First-principles data

Calculations on the aqueous cleavage of the Si-F bond of Si(OSiH3)(OH)2-F (a cluster model of fluorinated SiO2) by OH⁻ (3 further explicit waters, etchant at 1 mol/L, associative path) with LC-ωPBE-D3(BJ)/SMD//B3LYP-D4 (remark: this method missed its lab check) yield a Gibbs energy change ΔG for forming the prereaction complex from the separated reactants at 25 °C of -19.5 kJ/mol, a Gibbs energy change at 25 °C on going from the separated reactants to transition state 1 (Si-O formation accompanied by 2 H transfers) of 30.7 kJ/mol, a Gibbs free energy of the intermediate (adduct) relative to the separated reactants at 25 °C of -21.4 kJ/mol, a free energy of the second transition state (Si–F bond breaking) relative to the isolated reactants at 25 °C of -10.7 kJ/mol and a G(product complex) − G(separated reactants) at 25 °C of -39.7 kJ/mol.

Calculations on the Si–H bond-breaking reaction of Si(SiH3)2(OH)–H, a cluster model for Si, with F⁻(aq) (3 further explicit waters, etchant at 1 mol/L, associative path) with ωB97M-V/C-PCM//B3LYP-D4 (remark: this method missed its lab check) yield a Gibbs energy change ΔG for forming the prereaction complex from the separated reactants at 25 °C of 21.7 kJ/mol, a ΔG of TS1 for Si-F bond formation at 25 °C with respect to the separate reactants of 37.8 kJ/mol, a Gibbs free energy of the intermediate (adduct) relative to the separated reactants at 25 °C of 25.7 kJ/mol, a G_rel of TS2 (Si-H scission, 2 H transfers, T = 25 °C, isolated reactants as zero) of 74.8 kJ/mol and a G(product complex) − G(separated reactants) at 25 °C of -47.2 kJ/mol.

Calculations on the aqueous cleavage of the Si-O bond of Si(OSiH3)2(OH)-OSiH3 (a cluster model of SiO2) by water (helped by acetic acid) (3 further explicit waters, etchant at 1 mol/L, associative path) with LC-ωPBE-D3(BJ)/SMD//B3LYP-D4 (remark: this method missed its lab check) yield a Gibbs energy change ΔG for forming the prereaction complex from the separated reactants at 25 °C of 14.7 kJ/mol, a ΔG of TS1 for Si-O bond formation at 25 °C with respect to the separate reactants of 63.6 kJ/mol, a Gibbs free energy of the intermediate (adduct) relative to the separated reactants at 25 °C of 53.8 kJ/mol, a free energy at 25 °C of the transition state TS2 for Si–O cleavage with 2-fold H transfer relative to the reactants at infinite separation of 81.1 kJ/mol and a G(product complex) − G(separated reactants) at 25 °C of 29.5 kJ/mol.

With r2SCAN-D4/SMD//B3LYP-D4, we obtain for Si–Si bond cleavage by water in the Si cluster model SiHF2-SiH3 in the aqueous phase (3 further explicit waters, in pure water, associative path) (remark: this method missed its lab check) a Gibbs energy change ΔG for forming the prereaction complex from the separated reactants at 25 °C of 16.6 kJ/mol, a Gibbs energy change at 25 °C on going from the separated reactants to transition state 1 (Si-O formation accompanied by 2 H transfers) of 35.2 kJ/mol, a Gibbs free energy of the intermediate (adduct) relative to the separated reactants at 25 °C of 17.5 kJ/mol, a TS2 free energy relative to the sum of the isolated reactants (Si-Si breaking, transfer of 3 H, T = 25 °C) of 73.2 kJ/mol and a G(product complex) − G(separated reactants) at 25 °C of -106.3 kJ/mol.

With PBE0-D3(BJ)/SMD//B3LYP-D4, we obtain for Si(CH3)3–OSiH3 + OH⁻(aq) (Si–O cleavage, low-k SiCOH cluster model) (3 further explicit waters, etchant at 1 mol/L, associative path) (remark: this method missed its lab check) a Gibbs energy change ΔG for forming the prereaction complex from the separated reactants at 25 °C of 36.5 kJ/mol, a ΔG of TS1 for Si-O bond formation at 25 °C with respect to the separate reactants of 77.8 kJ/mol, a Gibbs free energy of the intermediate (adduct) relative to the separated reactants at 25 °C of 74.5 kJ/mol, a free energy of the second transition state (Si–O bond breaking) relative to the isolated reactants at 25 °C of 76.8 kJ/mol and a G(product complex) − G(separated reactants) at 25 °C of 1.3 kJ/mol.

With PBE0-D3(BJ)/SMD//B3LYP-D4, we obtain for Si-O bond breaking by H2SO4(aq) in SiO2 modeled as a SiF3-OSiH3 cluster (3 further explicit waters, etchant at 1 mol/L, its parts already together, associative path) (remark: this method missed its lab check) a Gibbs energy change ΔG for forming the prereaction complex from the separated reactants at 25 °C of 36.7 kJ/mol, a free-energy difference at 25 °C (first intermediate, an adduct, minus separated reactants) of 44.8 kJ/mol, a ΔG(IM2) relative to isolated reactants (adduct, T = 25 °C) of 63.5 kJ/mol, a Gibbs free energy of TS3 (Si-O bond cleavage) relative to the separated reactants at 25 °C of 68.4 kJ/mol and a G(product complex) − G(separated reactants) at 25 °C of 56.3 kJ/mol.

With LC-ωPBE-D3(BJ)/SMD//B3LYP-D4, we obtain for the reaction in which H2O2 oxidizes the Si-Si bond of the silicon model cluster SiH2(SiH3)-SiH3 in water (3 further explicit waters, etchant at 1 mol/L, multistep oxidation) (remark: this method missed its lab check) a Gibbs energy change ΔG for forming the prereaction complex from the separated reactants at 25 °C of 30.4 kJ/mol, a Gibbs energy change at 25 °C on going from the separated reactants to transition state 1 (Si-O formation accompanied by 2 H transfers) of 112.9 kJ/mol, a ΔG(INT) vs. separated reactants (bond intact, 25 °C) of 114.9 kJ/mol, a free energy of the second transition state (Si–O bond forming, Si–Si and O–O bonds breaking, hydrogen transfer) with respect to the isolated reactants at 25 °C of 153.9 kJ/mol and a G(product complex) − G(separated reactants) at 25 °C of -452.4 kJ/mol.

With LC-ωPBE-D3(BJ)/SMD//B3LYP-D4, we obtain for the aqueous cleavage of the Si-O bond of Si(CH3)3-OSi(OH)3 (a cluster model of a silylated oxide or low-k film) by water (helped by H3PO4) (3 further explicit waters, etchant at 1 mol/L, direct path with no adduct) (remark: this method missed its lab check) a Gibbs energy change ΔG for forming the prereaction complex from the separated reactants at 25 °C of 30.5 kJ/mol, a Gibbs free energy of the transition state (Si–O formation, Si–O cleavage and 2 H transfers) relative to the separated reactants at 25 °C of 97.5 kJ/mol and a G(product complex) − G(separated reactants) at 25 °C of 21.9 kJ/mol.

With ωB97M-V/C-PCM//B3LYP-D4, we obtain for the cleavage by aqueous OH⁻ of the P–O bond in the PSG cluster model PO(OH)2-OPO(OH)2 (3 further explicit waters, etchant at 1 mol/L, dissociative path) (remark: this method missed its lab check) a Gibbs energy change ΔG for forming the prereaction complex from the separated reactants at 25 °C of -112.7 kJ/mol, a free-energy change at 25 °C from the separated reactants to the intermediate with the bond broken and the site left vacant of -9.4 kJ/mol and a G(product complex) − G(separated reactants) at 25 °C of -148.0 kJ/mol.

With PBE0-D3(BJ)/SMD//B3LYP-D4, we obtain for the aqueous cleavage of the Y-O bond of YCl2(H2O)-OY(OH)2(H2O) (a cluster model of Y2O3) by H2O2 (keeping its O-O bond) (3 further explicit waters, etchant at 1 mol/L, a path on which the metal first binds the new group) (remark: this method missed its lab check; includes the metal's uptake of water; the metal may hold too few waters; forms with a further bridge, which can be much lower, were left out) a Gibbs energy change ΔG for forming the prereaction complex from the separated reactants at 25 °C of -72.1 kJ/mol, a ΔG of TS1 for Y-O bond formation at 25 °C with respect to the separate reactants of -46.0 kJ/mol, a G(first intermediate) − G(separated reactants) at 25 °C (intermediate with the bond intact and a new non-water group on the metal) of -71.3 kJ/mol, a second-intermediate free energy referenced to the free reactants (bond not yet broken, entering group other than water bonded to the metal, 25 °C) of -78.3 kJ/mol, a TS3 Gibbs energy vs. free reactants (2 H transfers, 25 °C) of -51.0 kJ/mol and a free energy of intermediate 3 with respect to the isolated reactants at 25 °C (bond not yet cleaved, metal bearing a new group other than water) of -49.1 kJ/mol.

With ωB97M-V/C-PCM//B3LYP-D4, we obtain for Ge–H oxidation in Ge(SiH3)2F–H (SiGe model cluster) by HO2⁻(aq) (3 further explicit waters, etchant at 1 mol/L, multistep oxidation) (remark: this method missed its lab check) a Gibbs energy change ΔG for forming the prereaction complex from the separated reactants at 25 °C of 8.7 kJ/mol, a Gibbs free energy of the intermediate (adduct) relative to the separated reactants at 25 °C of -25.3 kJ/mol and a G(product complex) − G(separated reactants) at 25 °C of -383.3 kJ/mol.

With ωB97M-V/C-PCM//B3LYP-D4, we obtain for Nb-O bond breaking by H3PO4(aq) in Nb2O5 modeled as a NbO(OH)2-ONbO(OH)2 cluster (3 further explicit waters, etchant at 1 mol/L, a path on which the metal first binds the new group) (remark: this method missed its lab check; includes the metal's uptake of water; the metal may hold too few waters; forms with a further bridge, which can be much lower, were left out) a Gibbs energy change ΔG for forming the prereaction complex from the separated reactants at 25 °C of 11.2 kJ/mol, a ΔG of TS1 for Nb-O bond formation at 25 °C with respect to the separate reactants of 5.1 kJ/mol, a G(first intermediate) − G(separated reactants) at 25 °C (intermediate with the bond intact and a new non-water group on the metal) of -3.6 kJ/mol, a second-intermediate free energy referenced to the free reactants (bond not yet broken, entering group other than water bonded to the metal, 25 °C) of -62.1 kJ/mol, a TS3 Gibbs energy vs. free reactants (2 H transfers, 25 °C) of -30.5 kJ/mol and a free energy of intermediate 3 with respect to the isolated reactants at 25 °C (bond not yet cleaved, metal bearing a new group other than water) of -31.1 kJ/mol.

With LC-ωPBE-D3(BJ)/SMD//B3LYP-D4, we obtain for the aqueous cleavage of the Si-O bond of Si(OCH3)2(CH2OC(O)(C(CH3)(=CH2)))-OCH3 by acid hydrolysis with H3O⁺ (3 further explicit waters, etchant at 1 mol/L, associative path) (remark: this method missed its lab check; probably too high, as the hydronium must stay beside the bond) a Gibbs energy change ΔG for forming the prereaction complex from the separated reactants at 25 °C of 15.2 kJ/mol, a relative Gibbs energy of TS1 (Si-O bond forming and H transfer, 25 °C, separated reactants taken as zero) of 67.0 kJ/mol, a free-energy difference at 25 °C (first intermediate, an adduct, minus separated reactants) of 54.7 kJ/mol, a ΔG(IM2) relative to isolated reactants (adduct, T = 25 °C) of 53.2 kJ/mol, a ΔG(separated reactants → TS2) for Si–O bond cleavage with transfer of hydrogen at 25 °C of 65.9 kJ/mol and a G(product complex) − G(separated reactants) at 25 °C of 12.2 kJ/mol.

With PBE0-D3(BJ)/SMD//B3LYP-D4, we obtain for Si–O bond cleavage in SiF3-OSi(OH)3 (a cluster model of SiO2) by HF2⁻ in aqueous solution (3 further explicit waters, etchant at 1 mol/L, associative path) (remark: this method missed its lab check) a Gibbs energy change ΔG for forming the prereaction complex from the separated reactants at 25 °C of 0.2 kJ/mol, a relative Gibbs energy of TS1 (Si-F bond forming and H transfer, 25 °C, separated reactants taken as zero) of 10.6 kJ/mol, a free-energy difference at 25 °C (first intermediate, an adduct, minus separated reactants) of -32.8 kJ/mol, a relative Gibbs energy of TS2 (Si-F formation and H transfer, 25 °C, separated reactants = 0) of 0.7 kJ/mol, a ΔG(IM2) relative to isolated reactants (adduct, T = 25 °C) of -19.2 kJ/mol and a relative Gibbs energy of intermediate 3 (adduct, 25 °C, separated reactants = 0) of -33.6 kJ/mol.

With r2SCAN-D4/SMD//B3LYP-D4, we obtain for the aqueous NbO(OH)2-ONbO(OH)2 + HF + H3O⁺ reaction (Nb–O cleavage, Nb2O5 cluster model) (3 further explicit waters, etchant at 1 mol/L, its parts already together, a path on which the metal first binds the new group) (remark: this method missed its lab check; includes the metal's uptake of water; the metal may hold too few waters; forms with a further bridge, which can be much lower, were left out) a Gibbs energy change ΔG for forming the prereaction complex from the separated reactants at 25 °C of -26.3 kJ/mol, a relative Gibbs energy of TS1 (Nb-F bond forming and H transfer, 25 °C, separated reactants taken as zero) of -4.9 kJ/mol, a Gibbs free energy of the intermediate (bond intact, new non-water ligand on the metal) relative to the separated reactants at 25 °C of -56.6 kJ/mol, a free energy of the second transition state (Nb–O bond breaking) relative to the isolated reactants at 25 °C of -26.1 kJ/mol and a G(product complex) − G(separated reactants) at 25 °C of -48.2 kJ/mol.

Calculations on the Si–O bond-breaking reaction of the SiO2 model cluster Si(OH)2F-OSiH3 with HF and HCl in water (3 further explicit waters, etchant at 1 mol/L, its parts already together, associative path) with r2SCAN-D4/SMD//B3LYP-D4 (remark: this method missed its lab check) yield a Gibbs energy change ΔG for forming the prereaction complex from the separated reactants at 25 °C of 12.0 kJ/mol, a relative Gibbs energy of TS1 (Si-F bond forming and H transfer, 25 °C, separated reactants taken as zero) of 42.1 kJ/mol, a free-energy difference at 25 °C (first intermediate, an adduct, minus separated reactants) of 19.7 kJ/mol, a relative Gibbs energy of TS2 (hydrogen transfer, 25 °C, separated reactants as zero) of 28.1 kJ/mol, a ΔG(IM2) relative to isolated reactants (adduct, T = 25 °C) of 32.7 kJ/mol and a G(product complex) − G(separated reactants) at 25 °C of 4.0 kJ/mol.

Calculations on the breaking of the Al-O bond by HF(aq) in aluminum silicate modeled as the cluster Al(OH)2(H2O)-OSi(OH)3 (3 further explicit waters, etchant at 1 mol/L, a path on which the metal first binds the new group) with LC-ωPBE-D3(BJ)/SMD//B3LYP-D4 (remark: this method missed its lab check; includes the metal's uptake of water; the metal may hold too few waters; forms with a further bridge, which can be much lower, were left out) yield a Gibbs energy change ΔG for forming the prereaction complex from the separated reactants at 25 °C of -10.8 kJ/mol, a relative Gibbs energy of TS1 (Al-F bond forming and H transfer, 25 °C, separated reactants taken as zero) of 16.5 kJ/mol, a G(first intermediate) − G(separated reactants) at 25 °C (intermediate with the bond intact and a new non-water group on the metal) of -43.9 kJ/mol, a relative Gibbs energy of TS2 (hydrogen transfer, 25 °C, separated reactants as zero) of -11.7 kJ/mol, a second-intermediate free energy referenced to the free reactants (bond not yet broken, entering group other than water bonded to the metal, 25 °C) of -21.3 kJ/mol and a Gibbs free energy of TS3 (Al-O bond cleavage) relative to the separated reactants at 25 °C of 0.1 kJ/mol.

Calculations on the aqueous oxidation of the Si-C bond of Si(OH)3-CH3 (a cluster model of a low-k organosilicate) by H2O2 (3 further explicit waters, etchant at 1 mol/L, multistep oxidation) with DLPNO-CCSD(T)/CBS//B3LYP-D4 plus ωB97M-V/SMD solvation (remark: this method missed its lab check) yield a Gibbs energy change ΔG for forming the prereaction complex from the separated reactants at 25 °C of 23.2 kJ/mol, a Gibbs free energy of the intermediate (adduct) relative to the separated reactants at 25 °C of 113.4 kJ/mol, a Gibbs energy of the second transition state relative to the separated reactants (C-O forms, Si-C breaks and O-O breaks, 25 °C) of 170.5 kJ/mol and a G(product complex) − G(separated reactants) at 25 °C of -322.8 kJ/mol.

Calculations on Si-O bond breaking by NH3(aq) in SiO2 modeled as a Si(OSiH3)F2-OSiH3 cluster (3 further explicit waters, etchant at 1 mol/L, associative path) with ωB97M-V/SMD//B3LYP-D4 (remark: this method missed its lab check) yield a Gibbs energy change ΔG for forming the prereaction complex from the separated reactants at 25 °C of 32.6 kJ/mol, a ΔG of TS1 for Si-N bond formation at 25 °C with respect to the separate reactants of 45.3 kJ/mol, a free-energy difference at 25 °C (first intermediate, an adduct, minus separated reactants) of 14.1 kJ/mol, a relative free energy of TS2 at 25 °C (Si-O bond formation, separated reactants taken as zero) of 37.6 kJ/mol, a ΔG(IM2) relative to isolated reactants (adduct, T = 25 °C) of 19.3 kJ/mol and a TS3 Gibbs energy vs. free reactants (3 H transfers, 25 °C) of 49.2 kJ/mol.

With DLPNO-CCSD(T)/CBS//B3LYP-D4 plus ωB97M-V/SMD solvation, we obtain for the reaction in which H2O2 oxidizes the Si-Si bond of the silicon model cluster Si(SiH3)F2-SiH3 in water (3 further explicit waters, etchant at 1 mol/L, multistep oxidation) (remark: this method missed its lab check) a Gibbs energy change ΔG for forming the prereaction complex from the separated reactants at 25 °C of 29.3 kJ/mol, a relative Gibbs energy of TS1 (Si-O bond forming and H transfer, 25 °C, separated reactants taken as zero) of 52.6 kJ/mol, a Gibbs free energy of the intermediate (adduct) relative to the separated reactants at 25 °C of 50.4 kJ/mol, a free energy of the second transition state (Si–O bond forming, Si–Si and O–O bonds breaking, hydrogen transfer) with respect to the isolated reactants at 25 °C of 70.3 kJ/mol and a G(product complex) − G(separated reactants) at 25 °C of -531.7 kJ/mol.

Calculations on the aqueous cleavage of the Ge-O bond of Ge(GeH3)3-OH (a cluster model of germanium) by F⁻ (3 further explicit waters, etchant at 1 mol/L, associative path) with ωB97M-V/C-PCM//B3LYP-D4 (remark: this method missed its lab check) yield a Gibbs energy change ΔG for forming the prereaction complex from the separated reactants at 25 °C of 29.6 kJ/mol, a Gibbs free energy of the intermediate (adduct) relative to the separated reactants at 25 °C of 41.3 kJ/mol, a ΔG(separated reactants → TS2) for Ge–O bond cleavage with transfer of hydrogen at 25 °C of 66.8 kJ/mol and a G(product complex) − G(separated reactants) at 25 °C of 46.7 kJ/mol.

Calculations on the cleavage of the Si–C bond in Si(OH)3-CH2SiH3 (model cluster for SiC or SiCO) by aqueous F⁻ (2 further explicit waters, etchant at 1 mol/L, associative path) with LC-ωPBE-D3(BJ)/SMD//B3LYP-D4 (remark: this method missed its lab check) yield a Gibbs energy change ΔG for forming the prereaction complex from the separated reactants at 25 °C of 5.1 kJ/mol, a ΔG of TS1 for Si-F bond formation at 25 °C with respect to the separate reactants of 42.4 kJ/mol, a Gibbs free energy of the intermediate (adduct) relative to the separated reactants at 25 °C of 35.4 kJ/mol, a Gibbs free energy of TS2 (Si–C bond cleavage with H transfer) relative to the separated reactants at 25 °C of 135.9 kJ/mol and a G(product complex) − G(separated reactants) at 25 °C of -47.9 kJ/mol.

Calculations on the aqueous cleavage of the Si-O bond of Si(SiH3)3-OH (a cluster model of silicon) by F⁻ (3 further explicit waters, etchant at 1 mol/L, associative path) with PBE0-D3(BJ)/SMD//B3LYP-D4 (remark: this method missed its lab check) yield a Gibbs energy change ΔG for forming the prereaction complex from the separated reactants at 25 °C of 16.5 kJ/mol, a ΔG of TS1 for Si-F bond formation at 25 °C with respect to the separate reactants of 51.5 kJ/mol, a Gibbs free energy of the intermediate (adduct) relative to the separated reactants at 25 °C of 47.8 kJ/mol, a free energy at 25 °C of the transition state TS2 for Si–O cleavage with 2-fold H transfer relative to the reactants at infinite separation of 82.3 kJ/mol and a G(product complex) − G(separated reactants) at 25 °C of 49.4 kJ/mol.

With r2SCAN-D4/SMD//B3LYP-D4, we obtain for the aqueous cleavage of the Si-H bond of Si(OH)-H on an edge of a ten-atom cage cut from silicon and capped with H, as on a (100) face (a cluster model of silicon) by water (3 further explicit waters, in pure water, associative path) (remark: this method missed its lab check) a Gibbs energy change ΔG for forming the prereaction complex from the separated reactants at 25 °C of 6.6 kJ/mol, a Gibbs free energy of the intermediate (adduct) relative to the separated reactants at 25 °C of 74.6 kJ/mol, a G_rel of TS2 (Si-H scission, 2 H transfers, T = 25 °C, isolated reactants as zero) of 84.6 kJ/mol and a G(product complex) − G(separated reactants) at 25 °C of -67.2 kJ/mol.